Simulation summary

Within r2SCAN with HSE06 band edges + a polaron self-interaction correction, a B atom occupying an Al lattice site (B_Al) in YAG (Y₃Al₅O₁₂) (Wyckoff 24d, CN = 4 (O), d_avg = 1.77 Å) (remark: a charge may not be stable; such peaks were too low in GaN) is found to have a peak emission energy E_em for electron capture at charge +1 (if radiative) of 3.19 eV.

a coherently strained Ta film on bare ZrN(100) (1-ML overlayer) was studied in r2SCAN+rVV10, where its work function, φ equals 4.30 eV, its shortest bond from the contact layer to a substrate N atom equals 2.06 Å, its net atomic charge from Bader analysis, per first-layer atom equals 0.13 e, its absolute value of the Hirshfeld-projected spin moment per atom, top layer equals 0.47 μB and its d-band center of the top layer relative to the Fermi level equals 0.78 eV.